DFT results

Q: What does sX-LDA give for C4H10N2S4 (P21/c)?
A: The calculated smallest direct gap is 1.254 eV.

Q: What does r2SCAN give for BaGa₂P₂O₇ (No. 155) (remark: doubtful: the cell's symmetry or starting geometry may have kept it from a lower structure)?
A: The enthalpy of formation is -2.18 eV/atom.